First-principles data

SnGeSi4O12 [No. 5] by SevenNet-0 (machine-learned potential) -> formation enthalpy -2.38 eV per atom
TaZrCu intermetallic [No. 107], (100)-oriented surface, d_slab = 5.8 Å by DFT (PBE) -> density of states within about 0.2 eV of the Fermi energy 1.107 states/eV per atom
Al4PAs2Sb [Pmm2], Si substituting for P, 1 in 4 by DFT (PBE) (remark: doubtful: it includes the strain energy of another functional's geometry) -> energy of substitution 2.10 eV
B2 IrAl [No. 221], (110)-oriented surface, d_slab = 8.5 Å by DFT (PBEsol) -> surface energy per unit area 2.17 J/m^2
ZnMgSeTe [No. 156], neutral vacant Te site, 36-site supercell, all Δμ = 0 relative to the elemental phases by SevenNet-l3i5 (machine-learned potential) -> ΔE_f 2.41 eV
ilmenite-type NaNbO3 [R-3], neutral Na vacancy, 40-atom cell by AM05 -> total spin moment per cell 1 μ_B, maximum local spin moment 0.102 μ_B
HfNbS4 (hafnium niobium sulfide), neutral Nb-on-Hf antisite defect in a sheet, 36-atom simulation cell, biaxially strained in-plane by +1%, relative to the pure elements by SevenNet-l3i5 (machine-learned potential) -> ΔE_f 1.69 eV
Sc2CN [No. 123], (110)-oriented surface, d_slab = 11.5 Å by DFT (r2SCAN) -> density of states within about 0.2 eV of the Fermi energy 0.494 states/eV per atom
molybdenum trisulphide [No. 74], neutral vacant Mo site, simulation box of 32 atoms by DFT (PBEsol) -> mean radial displacement of the defect's first coordination shell (positive outward) 0.088 Å, displacement d_max of the most displaced host atom 0.335 Å
zinc silicon nitride [No. 160] by vdW-DF-cx -> directionally averaged hole effective mass (harmonic mean) 0.556 m₀
caesium dichloroiodide [No. 166], (11-20)-oriented surface, d_slab = 9.0 Å by DFT (LDA) -> mean nearest-neighbour (NN) spacing 2.761 Å, separation of the film's two opposite outermost atomic planes 6.193 Å, shortest interatomic distance d_min 2.527 Å
HfZrS4 [P-3m1], neutral Zr vacancy, 24-atom cell by PBE+D3(BJ) (remark: doubtful: the moment doesn't fit the electron count, so bands are partly filled on this k-mesh) -> total spin moment per cell 0.557 μ_B, maximum local spin moment 0.071 μ_B
NiAs-type CrSb [P63/mmc], (10-10) surface, 10.3 Å film by r2SCAN+rVV10 -> density of states within about 0.2 eV of the Fermi energy 0.313 states/eV per atom, spin polarization near the Fermi level 69.76 %, maximum local spin moment 3.421 μ_B
face-centered cubic cobalt, (110)-oriented surface, d_slab = 10.0 Å by CHGNet 0.3.0 (machine-learned potential) -> surface energy per unit area 1.70 J/m^2 [observed: Co (Fm-3m): mean surface energy 2.282 J/m² (high temperature, near melting point)]
In2B (indium boride) [No. 58], (001)-oriented surface, d_slab = 7.6 Å by PBE+D4 -> calculated E_g 0.00 eV
FeB4 [Pnnm], (001) surface, 4.5 Å film by DFT (PBE) (remark: doubtful) -> work function φ 5.36 eV